O_3≡Si• defect near the SiO2/Si(001) interface (model 2), 2.6 Å into the amorphous SiO2 from interface 1; r²SCAN (remark: one site in one model; shallow levels aren't counted); stable charge across the gap of Si: 0.00 e
an N dangling bond (backed by two Si) near the interface of Si4O5N2 on Si(001), 4.5 Å into the amorphous Si4O5N2 from interface 2; HSE06 (remark: one site in one model; shallow levels aren't counted); stable charge across the gap of Si: -1 e
O vacancy near the interface of ZrO2 on SiO2 on Si(001), 2.2 Å into the amorphous SiO2 from interface 1, the upper (001) face of Si against SiO2, at a site bonded to 2 Si; r²SCAN (remark: one site in one model; shallow levels aren't counted); stable charge across the gap of Si: 0.00 e
near-interfacial oxygen vacancy in the HfO2/Si(001) system, 5.3 Å into the amorphous HfO2 from interface 1, the upper (001) face of Si against HfO2, at a site bonded to 3 Hf; HSE06 (remark: one site in one model; shallow levels aren't counted; the defect moves or rebonds away from this site; a lower structure may be missing); stable charge across the gap of Si: 2 e
Si dangling bond (backed by two Si and one O) with added H near the interface of HfO2/nitrided SiO2 on Si(001), 0.4 Å into the Si from interface 1, the upper (001) face of Si against SiO2; r²SCAN (remark: one site in one model; shallow levels aren't counted; a lower structure may be missing); stable charge across the gap of Si: 0.00 e
Si dangling bond (backed by two Si and one O) with B in place of the Si near the interface of Al2O3 on Si(001), 0.6 Å into the Si from interface 2, the lower (001) face of Si against Al2O3; r²SCAN (remark: one site in one model; shallow levels aren't counted); stable charge across the gap of Si: 0.00 e
near-interface N dangling bond back-bonded to two Si for Si3N4 on Si(001), 1.4 Å into the amorphous Si3N4 from interface 2; TASK (remark: one site in one model; shallow levels aren't counted); stable charge across the gap of Si: -1 e